{"formula": "MoNbN(100) surface", "sg": "No. 129", "case": "9.2 Å slab", "xc": "PBEsol", "density of states within about 0.2 eV of the Fermi energy [states/eV per atom]": 0.575}
{"formula": "Cu3Ni(110) surface", "sg": "No. 123", "case": "5.3 Å slab", "xc": "r²SCAN", "density of states within about 0.2 eV of the Fermi energy [states/eV per atom]": 0.695}